First-principles data

As vacancy with added N near the interface of Al2O3 on GaAs(001) terminated by arsenic, 0.7 Å beneath the top (001) surface of GaAs, As-terminated, in contact with Al2O3, interface 1 | HISS (remark: one site in one model; the same calculation in HSE06 missed its lab check) | transition level above valence band of GaAs (+1/0) 0.08 eV
As vacancy near the interface of In0.5Ga0.5P strained in-plane to the GaAs(001) lattice, depth 7.7 Å in GaAs from interface 1, 4 Ga nearest neighbours | r²SCAN (remark: one site in one model; the same calculation in HSE06 missed its lab check) | transition level above valence band of GaAs (+1/-1) 0.45 eV
O monovacancy near the interface of HfO2-capped, Ga-terminated GaAs(001), 1.1 Å into the amorphous HfO2 from interface 2, the lower cation-terminated (001) face of GaAs against HfO2, at a site bonded to 1 Ga + 2 Hf | HISS (remark: one site in one model; a metastable level in HSE06; the same calculation in HSE06 missed its lab check) | transition level above valence band of GaAs (+1/0) 0.45 eV